Simulation summary

formula & symmetry & case & method & remark & result & observed \\
\hline
Rh & Fm-3m & (311) surface, 12.5 Å film & PBE & - & work function 4.55 eV & Rh (fcc, Fm-3m): work function 4.75 eV (polycrystal) \\
2H-PbI₂ & P3̄m1, no. 164 & - & HSE06@PBE & - & calculated band gap 2.79 eV & band gap 2.4 eV (approximate) \\
HgIn₂Te₄ & I4̄2m, no. 121 & - & PET-OMAD-S (machine-learned potential) & - & elastic constant C44 17.99 GPa; Poisson's ratio (Hill average) 0.281; longitudinal speed of sound in a polycrystal 2.666 km/s; transverse speed of sound in a polycrystal 1.470 km/s; elastic Debye temperature 150.4 K & C44 21.4 GPa (defect stannite, single crystal, 77 K, ultrasonic) \\
FeB-type TiSi & Pnma & (100) surface, 6.5 Å film & PBEsol & - & work function 3.03 eV & - \\
HfMoN₂(112̄0) surface & P6̄m2, no. 187 & 5.9 Å film & r²SCAN & - & work function 3.88 eV & - \\
Ge₃SnSi₂N₈ & Pm, no. 6 & - & r²SCAN & doubtful: the cell and its end members may not have kept one structure & energy of mixing from Ge3Si3N8 and Ge3Sn3N8 in the P-6 structure 60.36 meV/atom & - \\
perovskite KZnF₃ & Pm3̄m, no. 221 & - & LDA & - & mean electron mass 0.50 electron masses & - \\
AlN & P-6m2 & sheet, 2 layers & PBE & doubtful & ionization potential 5.55 eV & AlN (P63mc): ionisation energy 9.5 eV (air-exposed epitaxial film, unchanged after sputter and anneal, synchrotron ARUPS) \\
Mo4S5Se3 & Pm & - & PBE+D3(BJ) & - & volume 18.2 Å³ per atom & - \\
ordered W₀.₅Mo₀.₅O₃ & Pmn2₁, no. 31 & two-dimensional crystal, 2 layers & r²SCAN0 & - & calculated band gap 3.40 eV & - \\
body-centered cubic Mo(110) surface & - & 8.9 Å film & revPBE & doubtful: it includes the strain energy of another functional's geometry & surface energy 2.73 J/m² & Mo (Im-3m): mean surface energy 1.96 J/m² (solid at melting point) \\
omega-Ti(0001) surface & - & 12.1 Å film & PBEsol & - & work function 3.38 eV & Ti (hcp, P63/mmc): work function 4.45 eV ((0001) face) \\
GaAlAs2 & Pmn21 & - & LDA & - & calculated widest gap near the Fermi level 0.674 eV; calculated gap between filled and empty levels 0.674 eV & - \\
TiWMoC2 & R3m & neutral C vacancy (next to 3 Mo and 3 W), 35-atom cell, from the pure elements & PET-OMat-S (machine-learned potential) & - & defect formation energy -0.47 eV & - \\
ScSbSTe₂ & - & two-dimensional crystal & PBEsol & doubtful & electron affinity 3.33 eV & - \\
Ta₃MoSe₈ & Cm, no. 8 & - & r²SCAN & doubtful: it includes the strain energy of another functional's geometry & energy of formation -0.87 eV per atom & - \\
Sr₃P₄(010) surface & Fdd2, no. 43 & 12.9 Å film & rSCAN & doubtful: it includes the strain energy of another functional's geometry & surface energy 0.59 J/m² & - \\
Zn2HfGeO6 & R3 & Nb substituting for Ge, 1 in 4 & PBEsol & - & calculated widest gap near the Fermi level 3.036 eV; calculated gap between filled and empty levels 0.000 eV & - \\
ordered K₂.₅Na₀.₅Sb & P3m1, no. 156 & - & r²SCAN & - & density 2.336 g/cm³; mean distance to the nearest neighbour 3.409 Å; lattice constant a 6.026 Å; lattice constant c 10.45 Å; mean distance from Na to its 9 nearest neighbours 3.744 Å; mean distance from K to its 9 nearest neighbours 3.793 Å & - \\
Sn3Si3Ge2 & Cm & - & PET-MAD-S 1.6 (machine-learned potential) & - & volume 26.2 Å³ per atom & - \\
Li₂PtF₆(001) surface & P4₂/mnm, no. 136 & 18.3 Å film & PBEsol & - & electron affinity 4.61 eV & - \\
HfSe2 & - & sheet & PW91 & - & electron affinity 5.02 eV & - \\
ordered Ga₀.₇₅Al₀.₂₅P & Pmm2, no. 25 & neutral Al-on-Ga antisite defect (AlGa) (site 2 of 2), 32-atom cell, from the pure elements & SevenNet-0 (machine-learned potential) & - & defect formation energy -0.47 eV & - \\
Bi₂Se₂Te & - & two-dimensional crystal & optB86b-vdW & - & ionization potential 6.11 eV & - \\
zinc-blende CdTe(110) surface & F4̄3m, no. 216 & 11.7 Å film & LDA & doubtful: it includes the strain energy of another functional's geometry & surface energy 0.34 J/m² & - \\
C40 TaGe₂(0001) surface & - & 9.0 Å film & rev-vdW-DF2 & - & work function 4.56 eV & - \\
Sc2GaAlO6 & R3 & Si substituting for Ga, 1 in 4 & r²SCAN & - & lattice constant a 5.060 Å; lattice constant c 13.83 Å; mean distance from the doped site to its 6 nearest neighbours 1.832 Å; change in volume per atom -0.987 % & - \\
Cu₂GaAlO₄ & P2/m, no. 10 & neutral vacancy on the Ga sublattice (VGa), 32-atom cell & PBE & - & mean outward shift of the defect site's first shell of neighbours 0.172 Å; largest shift of a host atom 0.208 Å & - \\
GeAs2-type SiP₂ & - & two-dimensional crystal, 2 layers & LDA & - & electron affinity 4.51 eV & - \\
Sn₂SiGeO₈ & Pm, no. 6 & - & PBE & - & energy of formation -1.78 eV per atom & - \\
KFeCl₄ & P2₁/c, no. 14 & - & LDA & - & largest spin moment on one atom 3.771 μB & - \\
SnF2 & P41212 & (001) surface, 6.4 Å film & PET-OMAD-S (machine-learned potential) & - & surface energy 0.38 J/m² & - \\